Calculated properties

Within r2SCAN+rVV10, In8Te12S3 in C2/c is found to have a hole mass (at 6° from the normal to the bc plane) of 0.21 m_e, a hole mass (at 6° from c) of 0.71 m_e and a hole mass (along b) of 13 m_e. Sc3Au in Immm was studied in r2SCAN, where its energy of formation equals -0.45 eV/atom.